Crystal, Symmetry, Case, Theory, Result
Ge1 Sb2 Se1 Te3, Cm, "nanosheet, 1L", rev-vdW-DF2, average distance from each atom to its closest neighbor 2.907 Å; vertical height h between the lowest and highest atoms 11.06 Å; a-axis length 4.182 Å; unit cell dimension b 7.233 Å
palladium diphosphide (PdP2), C2/c, "(001) face, film 7.5 angstroms in thickness", GGA-PBEsol, average distance from each atom to its closest neighbor 2.221 Å; film thickness (nucleus to nucleus) 6.191 Å; separation of the closest pair of atoms 2.159 Å